According to HSE06 on r²SCAN geometries, an O atom (neighbours Zn at 1.89 Å (which has 4 O), Zn at 1.91 Å (3 O), In at 2.07 Å (5 O); 2.46 Å from the defect) at an O vacancy (charge 0; the missing O was bonded to 1 In, 1 Ga and 1 Zn; nearest metals In at 1.4 Å, Ga at 1.6 Å, Zn at 2.3 Å, Zn at 2.8 Å and Zn at 3.0 Å) in amorphous-phase InGaZnO4 (remark: such values missed their lab check; a learned potential made the glass) has a quadrupole coupling C_Q of ¹⁷O of 3.92 MHz and a field-gradient asymmetry η of 0.36.